Computed values

Formula	Symmetry	System	Functional	Result
silicon(IV) oxide	P3₁21	α-quartz form, balanced biaxial tensile strain parallel to (101̄0), with Poisson relaxation along the normal	DFT (r2SCAN)	volumetric strain under a biaxial strain of 0.8% 1.4 %; volumetric strain under a biaxial strain of 2% 3.6 %; volumetric strain under a biaxial strain of 4% 7.8 %; volumetric strain under a biaxial strain of 4.5% 9.0 %; volumetric strain under a biaxial strain of 5% 10.2 %; volumetric strain under a biaxial strain of 6% 11.7 %
zinc monoxide	P6₃mc	wurtzite phase, under pure shear stress on the (101̄1) plane in the [1̄21̄0] direction	DFT (r2SCAN)	shear-induced dilatation at 1.4% shear strain 0.0 %; shear-induced dilatation at 3.5% shear strain -0.1 %; shear-induced dilatation at 7% shear strain -0.3 %; shear-induced dilatation at 10.5% shear strain -0.6 %; shear-induced dilatation at 14% shear strain -1.1 %; shear-induced dilatation at 17.5% shear strain -1.8 %